Crystal	Symmetry	Case	Functional	Remark	Ionization energy [eV]
AlB3P4	-	two-dimensional structure	DFT-PBEsol	-	5.27
1T-PtSe2	P-3m1	sheet, 2 layers	DFT (LDA)	-	4.95
M'-YTaO4(010) surface	-	5.4 Å thin film	HSE06@PBE	-	8.90
ordered In0.8Al0.2Sb(100) surface	Imm2	9.1 Å thin film	DFT-PBE	-	4.47
NaYS2	R-3m	(11-20) surface, 8.0 Å film	DFT-r2SCAN	-	5.21
matlockite-type CaHBr	-	two-dimensional structure, 3 ML	r2SCAN+D4	-	7.14
SrCaSTe(11-20) surface	R3m	4.4 Å thin film	DFT-PBE	-	4.76
In3PAsSb(11-20) surface	P3m1	4.3 Å thin film	DFT-PBE	-	4.98
Bi2SeTe2	R3m	two-dimensional structure, 2 ML	optB88-vdW	doubtful	5.91
CuPt-ordered In0.5Ga0.5Sb(11-20) surface	-	9.1 Å thin film	DFT-PBE	-	4.57
BiSbS3	C2/m	two-dimensional structure, 2 ML	PBE+D3(BJ)	-	6.04
HfSe2(001) surface	P2_1/c	9.7 Å thin film	DFT-PBEsol	-	5.27
A-type Y2O3	P-3m1	(0001) surface, 11.6 Å film	DFT (LDA)	-	6.71
ordered Sn0.25Si0.75(100) surface	Pmn2_1	film thickness: 8.1 Å, termination: H	HSE06@PBE	-	5.01
NaBiS2(11-20) surface	R-3m	6.0 Å thin film	PBE+D3(BJ)	-	4.49
HfSnS2Se2	P2/m	two-dimensional structure, number of layers: 1	DFT-HSE06	-	6.27